We ran Boltzmann equation in PET-MAD, on a structure that the potential relaxed and DFT didn't on YSbO$_{4}$ in P2/c, no. 13 (temperature: 300, grain: 20) and found that its wave-like tunneling fraction of κ$_{L}$ at room temperature from the Boltzmann transport equation with a machine learning potential is 4 %, its MLIP-BTE ratio of four-phonon to total scattering for heat-conducting modes at room temperature is 7 %, its phonon mean-free-path at a normalised accumulated thermal conductivity of 0.5 at room temperature (Peierls–Boltzmann equation, ML interatomic potential) is 17.5 nm and its κ$_{l}$,avg (grain size 20 nm, 300 K, MLIP-BTE) is 3.63 W/m-K.

When LiRhF$_{4}$ in Cmmm, no. 65 (temperature: 300) is calculated with Boltzmann equation in PET-MAD, on a structure that the potential relaxed and DFT didn't, the wave-like tunneling fraction of κ$_{L}$ at room temperature from the Boltzmann transport equation with a machine learning potential is 2 %, the MLIP-BTE ratio of four-phonon to total scattering for heat-conducting modes at room temperature is 19 % and the phonon mean-free-path at a normalised accumulated thermal conductivity of 0.5 at room temperature (Peierls–Boltzmann equation, ML interatomic potential) is 14.8 nm.

When NaZn$_{2}$InTe$_{4}$ in Pmn2$_{1}$, no. 31 (temperature: 300) is calculated with Boltzmann equation in PET-MAD, on a structure that the potential relaxed and DFT didn't, the wave-like tunneling fraction of κ$_{L}$ at room temperature from the Boltzmann transport equation with a machine learning potential is 5 %, the MLIP-BTE ratio of four-phonon to total scattering for heat-conducting modes at room temperature is 17 % and the phonon mean-free-path at a normalised accumulated thermal conductivity of 0.5 at room temperature (Peierls–Boltzmann equation, ML interatomic potential) is 31.8 nm.

When Cs$_{3}$AgSi$_{4}$ in Pmmn, no. 59 (temperature: 300) is calculated with Boltzmann equation in PET-MAD, on a structure that the potential relaxed and DFT didn't, the wave-like tunneling fraction of κ$_{L}$ at room temperature from the Boltzmann transport equation with a machine learning potential is 25 %, the MLIP-BTE ratio of four-phonon to total scattering for heat-conducting modes at room temperature is 16 % and the phonon mean-free-path at a normalised accumulated thermal conductivity of 0.5 at room temperature (Peierls–Boltzmann equation, ML interatomic potential) is 3.1 nm.

When SrAs$_{2}$O$_{6}$ in P6$_{3}$/mcm, no. 193 (temperature: 300) is calculated with Boltzmann equation in PET-MAD, on a structure that the potential relaxed and DFT didn't, the wave-like tunneling fraction of κ$_{L}$ at room temperature from the Boltzmann transport equation with a machine learning potential is 2 %, the MLIP-BTE ratio of four-phonon to total scattering for heat-conducting modes at room temperature is 3 % and the phonon mean-free-path at a normalised accumulated thermal conductivity of 0.5 at room temperature (Peierls–Boltzmann equation, ML interatomic potential) is 35.3 nm.

We ran Boltzmann equation in PET-OMat, on a structure that the potential relaxed and DFT didn't on cesium uranate in I4/mmm, no. 139 (temperature: 300) and found that its wave-like tunneling fraction of κ$_{L}$ at room temperature from the Boltzmann transport equation with a machine learning potential is 5 %, its MLIP-BTE ratio of four-phonon to total scattering for heat-conducting modes at room temperature is 12 % and its phonon mean-free-path at a normalised accumulated thermal conductivity of 0.5 at room temperature (Peierls–Boltzmann equation, ML interatomic potential) is 11.2 nm.

We ran Boltzmann equation in PET-MAD, on a structure that the potential relaxed and DFT didn't on Bi2TiO5 in Cmc21 (temperature: 300) and found that its wave-like tunneling fraction of κ$_{L}$ at room temperature from the Boltzmann transport equation with a machine learning potential is 35 %, its MLIP-BTE ratio of four-phonon to total scattering for heat-conducting modes at room temperature is 18 % and its phonon mean-free-path at a normalised accumulated thermal conductivity of 0.5 at room temperature (Peierls–Boltzmann equation, ML interatomic potential) is 6.5 nm.

When sodium lanthanum sulfide in R$\bar{3}$m, no. 166 (temperature: 300) is calculated with Boltzmann equation in PET-MAD, on a structure that the potential relaxed and DFT didn't, the wave-like tunneling fraction of κ$_{L}$ at room temperature from the Boltzmann transport equation with a machine learning potential is 3 %, the MLIP-BTE ratio of four-phonon to total scattering for heat-conducting modes at room temperature is 11 % and the phonon mean-free-path at a normalised accumulated thermal conductivity of 0.5 at room temperature (Peierls–Boltzmann equation, ML interatomic potential) is 14.9 nm.

When RbZnAlP$_{2}$ in I$\bar{4}$m2, no. 119 (temperature: 300) is calculated with Boltzmann equation in PET-MAD, on a structure that the potential relaxed and DFT didn't, the wave-like tunneling fraction of κ$_{L}$ at room temperature from the Boltzmann transport equation with a machine learning potential is 2 %, the MLIP-BTE ratio of four-phonon to total scattering for heat-conducting modes at room temperature is 16 % and the phonon mean-free-path at a normalised accumulated thermal conductivity of 0.5 at room temperature (Peierls–Boltzmann equation, ML interatomic potential) is 14.7 nm.

We ran Boltzmann equation in PET-OMat, on a structure that the potential relaxed and DFT didn't on YbCd$_{2}$P$_{2}$ in P$\bar{3}$m1, no. 164 (temperature: 300) and found that its wave-like tunneling fraction of κ$_{L}$ at room temperature from the Boltzmann transport equation with a machine learning potential is 5 %, its MLIP-BTE ratio of four-phonon to total scattering for heat-conducting modes at room temperature is 22 % and its phonon mean-free-path at a normalised accumulated thermal conductivity of 0.5 at room temperature (Peierls–Boltzmann equation, ML interatomic potential) is 10.8 nm.

We ran Boltzmann equation in PET-MAD, on a structure that the potential relaxed and DFT didn't on TlAu2InS4 in P2/m (temperature: 300) and found that its wave-like tunneling fraction of κ$_{L}$ at room temperature from the Boltzmann transport equation with a machine learning potential is 3 %, its MLIP-BTE ratio of four-phonon to total scattering for heat-conducting modes at room temperature is 9 % and its phonon mean-free-path at a normalised accumulated thermal conductivity of 0.5 at room temperature (Peierls–Boltzmann equation, ML interatomic potential) is 42.3 nm.

We ran Boltzmann equation in PET-MAD, on a structure that the potential relaxed and DFT didn't on LiMgScBr$_{6}$ in P$\bar{3}$1c, no. 163 (temperature: 300) and found that its wave-like tunneling fraction of κ$_{L}$ at room temperature from the Boltzmann transport equation with a machine learning potential is 23 %, its MLIP-BTE ratio of four-phonon to total scattering for heat-conducting modes at room temperature is 9 % and its phonon mean-free-path at a normalised accumulated thermal conductivity of 0.5 at room temperature (Peierls–Boltzmann equation, ML interatomic potential) is 12.2 nm.

We ran Boltzmann equation in PET-OMat, on a structure that the potential relaxed and DFT didn't on NaYbSb in F$\bar{4}$3m, no. 216 (temperature: 300) and found that its wave-like tunneling fraction of κ$_{L}$ at room temperature from the Boltzmann transport equation with a machine learning potential is 1 %, its MLIP-BTE ratio of four-phonon to total scattering for heat-conducting modes at room temperature is 12 % and its phonon mean-free-path at a normalised accumulated thermal conductivity of 0.5 at room temperature (Peierls–Boltzmann equation, ML interatomic potential) is 108.5 nm.

We ran Boltzmann equation in PET-MAD, on a structure that the potential relaxed and DFT didn't on Na$_{3}$CdSbTe in Pmc2$_{1}$, no. 26 (temperature: 300) and found that its wave-like tunneling fraction of κ$_{L}$ at room temperature from the Boltzmann transport equation with a machine learning potential is 22 %, its MLIP-BTE ratio of four-phonon to total scattering for heat-conducting modes at room temperature is 12 % and its phonon mean-free-path at a normalised accumulated thermal conductivity of 0.5 at room temperature (Peierls–Boltzmann equation, ML interatomic potential) is 7.6 nm.

When iridium(III) selenide in R$\bar{3}$c, no. 167 (temperature: 300) is calculated with Boltzmann equation in PET-MAD, on a structure that the potential relaxed and DFT didn't, the wave-like tunneling fraction of κ$_{L}$ at room temperature from the Boltzmann transport equation with a machine learning potential is 0.0 %, the MLIP-BTE ratio of four-phonon to total scattering for heat-conducting modes at room temperature is 2 % and the phonon mean-free-path at a normalised accumulated thermal conductivity of 0.5 at room temperature (Peierls–Boltzmann equation, ML interatomic potential) is 118.3 nm.

We ran Boltzmann equation in PET-MAD, on a structure that the potential relaxed and DFT didn't on KTlSnTe5 in I4/mcm (temperature: 300) and found that its wave-like tunneling fraction of κ$_{L}$ at room temperature from the Boltzmann transport equation with a machine learning potential is 24 %, its MLIP-BTE ratio of four-phonon to total scattering for heat-conducting modes at room temperature is 13 % and its phonon mean-free-path at a normalised accumulated thermal conductivity of 0.5 at room temperature (Peierls–Boltzmann equation, ML interatomic potential) is 6.5 nm.

When 2H delafossite CuCoO$_{2}$ (temperature: 300) is calculated with Boltzmann equation in PET-MAD, on a structure that the potential relaxed and DFT didn't, the wave-like tunneling fraction of κ$_{L}$ at room temperature from the Boltzmann transport equation with a machine learning potential is 0.0 %, the MLIP-BTE ratio of four-phonon to total scattering for heat-conducting modes at room temperature is 7 % and the phonon mean-free-path at a normalised accumulated thermal conductivity of 0.5 at room temperature (Peierls–Boltzmann equation, ML interatomic potential) is 152.2 nm.

When zinc rhodium oxide in Fd$\bar{3}$m, no. 227 (temperature: 300) is calculated with Boltzmann equation in PET-MAD, on a structure that the potential relaxed and DFT didn't, the wave-like tunneling fraction of κ$_{L}$ at room temperature from the Boltzmann transport equation with a machine learning potential is 1 %, the MLIP-BTE ratio of four-phonon to total scattering for heat-conducting modes at room temperature is 7 % and the phonon mean-free-path at a normalised accumulated thermal conductivity of 0.5 at room temperature (Peierls–Boltzmann equation, ML interatomic potential) is 146.9 nm.

We ran Boltzmann equation in PET-MAD, on a structure that the potential relaxed and DFT didn't on Na2SrZnSb2 in Pmc21 (temperature: 300) and found that its wave-like tunneling fraction of κ$_{L}$ at room temperature from the Boltzmann transport equation with a machine learning potential is 27 %, its MLIP-BTE ratio of four-phonon to total scattering for heat-conducting modes at room temperature is 14 % and its phonon mean-free-path at a normalised accumulated thermal conductivity of 0.5 at room temperature (Peierls–Boltzmann equation, ML interatomic potential) is 6.6 nm.

When NaScSn in F$\bar{4}$3m, no. 216 (temperature: 300, grain: 50) is calculated with Boltzmann equation in PET-MAD, on a structure that the potential relaxed and DFT didn't, the wave-like tunneling fraction of κ$_{L}$ at room temperature from the Boltzmann transport equation with a machine learning potential is 1 %, the MLIP-BTE ratio of four-phonon to total scattering for heat-conducting modes at room temperature is 6 %, the phonon mean-free-path at a normalised accumulated thermal conductivity of 0.5 at room temperature (Peierls–Boltzmann equation, ML interatomic potential) is 56.3 nm and the κ$_{l}$,avg (grain size 50 nm, 300 K, MLIP-BTE) is 3.27 W/m-K.

We ran Boltzmann equation in PET-MAD, on a structure that the potential relaxed and DFT didn't on KSrBiO$_{3}$ in P$\bar{3}$, no. 147 (temperature: 300) and found that its wave-like tunneling fraction of κ$_{L}$ at room temperature from the Boltzmann transport equation with a machine learning potential is 26 %, its MLIP-BTE ratio of four-phonon to total scattering for heat-conducting modes at room temperature is 17 % and its phonon mean-free-path at a normalised accumulated thermal conductivity of 0.5 at room temperature (Peierls–Boltzmann equation, ML interatomic potential) is 6.2 nm.

We ran Boltzmann equation in PET-MAD, on a structure that the potential relaxed and DFT didn't on Mg$_{2}$ZnSb$_{2}$ in P$\bar{4}$m2, no. 115 (temperature: 300, grain: 50) and found that its wave-like tunneling fraction of κ$_{L}$ at room temperature from the Boltzmann transport equation with a machine learning potential is 3 %, its MLIP-BTE ratio of four-phonon to total scattering for heat-conducting modes at room temperature is 12 %, its phonon mean-free-path at a normalised accumulated thermal conductivity of 0.5 at room temperature (Peierls–Boltzmann equation, ML interatomic potential) is 44.7 nm and its κ$_{l}$,avg (grain size 50 nm, 300 K, MLIP-BTE) is 1.55 W/m-K.

When marcasite-type osmium diphosphide (temperature: 300) is calculated with Boltzmann equation in PET-MAD, on a structure that the potential relaxed and DFT didn't, the wave-like tunneling fraction of κ$_{L}$ at room temperature from the Boltzmann transport equation with a machine learning potential is 0.0 %, the MLIP-BTE ratio of four-phonon to total scattering for heat-conducting modes at room temperature is 2 % and the phonon mean-free-path at a normalised accumulated thermal conductivity of 0.5 at room temperature (Peierls–Boltzmann equation, ML interatomic potential) is 176.7 nm.

When BaBi$_{2}$S$_{4}$ in Pnma, no. 62 (temperature: 300) is calculated with Boltzmann equation in PET-OMAD, on a structure that the potential relaxed and DFT didn't, the wave-like tunneling fraction of κ$_{L}$ at room temperature from the Boltzmann transport equation with a machine learning potential is 23 %, the MLIP-BTE ratio of four-phonon to total scattering for heat-conducting modes at room temperature is 10 % and the phonon mean-free-path at a normalised accumulated thermal conductivity of 0.5 at room temperature (Peierls–Boltzmann equation, ML interatomic potential) is 26.8 nm.

When Sr$_{5}$Cd$_{2}$Se$_{7}$ in C2/m, no. 12 (temperature: 300) is calculated with Boltzmann equation in PET-MAD, on a structure that the potential relaxed and DFT didn't, the wave-like tunneling fraction of κ$_{L}$ at room temperature from the Boltzmann transport equation with a machine learning potential is 34 % and the phonon mean-free-path at a normalised accumulated thermal conductivity of 0.5 at room temperature (Peierls–Boltzmann equation, ML interatomic potential) is 4.3 nm.

We ran Boltzmann equation in PET-MAD, on a structure that the potential relaxed and DFT didn't on Zn$_{2}$Pt$_{3}$O$_{8}$ in R$\bar{3}$m, no. 166 (temperature: 300) and found that its wave-like tunneling fraction of κ$_{L}$ at room temperature from the Boltzmann transport equation with a machine learning potential is 1 %, its MLIP-BTE ratio of four-phonon to total scattering for heat-conducting modes at room temperature is 7 % and its phonon mean-free-path at a normalised accumulated thermal conductivity of 0.5 at room temperature (Peierls–Boltzmann equation, ML interatomic potential) is 161.4 nm.

When PtHf$_{2}$Se$_{3}$S$_{3}$ in P3m1, no. 156 (temperature: 300) is calculated with Boltzmann equation in PET-MAD, on a structure that the potential relaxed and DFT didn't, the wave-like tunneling fraction of κ$_{L}$ at room temperature from the Boltzmann transport equation with a machine learning potential is 1 %, the MLIP-BTE ratio of four-phonon to total scattering for heat-conducting modes at room temperature is 6 % and the phonon mean-free-path at a normalised accumulated thermal conductivity of 0.5 at room temperature (Peierls–Boltzmann equation, ML interatomic potential) is 65.6 nm.

When lanthanum arsenate in P2$_{1}$/c, no. 14 (temperature: 300) is calculated with Boltzmann equation in PET-MAD, on a structure that the potential relaxed and DFT didn't, the wave-like tunneling fraction of κ$_{L}$ at room temperature from the Boltzmann transport equation with a machine learning potential is 16 %, the MLIP-BTE ratio of four-phonon to total scattering for heat-conducting modes at room temperature is 8 % and the phonon mean-free-path at a normalised accumulated thermal conductivity of 0.5 at room temperature (Peierls–Boltzmann equation, ML interatomic potential) is 11.5 nm.

We ran Boltzmann equation in PET-MAD, on a structure that the potential relaxed and DFT didn't on MgCd2TeO6 in P21/c (temperature: 300) and found that its wave-like tunneling fraction of κ$_{L}$ at room temperature from the Boltzmann transport equation with a machine learning potential is 10 %, its MLIP-BTE ratio of four-phonon to total scattering for heat-conducting modes at room temperature is 9 % and its phonon mean-free-path at a normalised accumulated thermal conductivity of 0.5 at room temperature (Peierls–Boltzmann equation, ML interatomic potential) is 35.0 nm.

We ran Boltzmann equation in PET-MAD, on a structure that the potential relaxed and DFT didn't on aluminum tantalate in I4$_{1}$md, no. 109 (temperature: 300) and found that its wave-like tunneling fraction of κ$_{L}$ at room temperature from the Boltzmann transport equation with a machine learning potential is 5 %, its MLIP-BTE ratio of four-phonon to total scattering for heat-conducting modes at room temperature is 5 % and its phonon mean-free-path at a normalised accumulated thermal conductivity of 0.5 at room temperature (Peierls–Boltzmann equation, ML interatomic potential) is 32.1 nm.

We ran Boltzmann equation in PET-MAD, on a structure that the potential relaxed and DFT didn't on YCuTe$_{2}$ in P3m1, no. 156 (temperature: 300) and found that its wave-like tunneling fraction of κ$_{L}$ at room temperature from the Boltzmann transport equation with a machine learning potential is 2 %, its MLIP-BTE ratio of four-phonon to total scattering for heat-conducting modes at room temperature is 11 % and its phonon mean-free-path at a normalised accumulated thermal conductivity of 0.5 at room temperature (Peierls–Boltzmann equation, ML interatomic potential) is 48.4 nm.

We ran Boltzmann equation in PET-OMat, on a structure that the potential relaxed and DFT didn't on Rb$_{2}$BaCeO$_{4}$ in C2/m, no. 12 (temperature: 300) and found that its wave-like tunneling fraction of κ$_{L}$ at room temperature from the Boltzmann transport equation with a machine learning potential is 12 %, its MLIP-BTE ratio of four-phonon to total scattering for heat-conducting modes at room temperature is 10 % and its phonon mean-free-path at a normalised accumulated thermal conductivity of 0.5 at room temperature (Peierls–Boltzmann equation, ML interatomic potential) is 11.7 nm.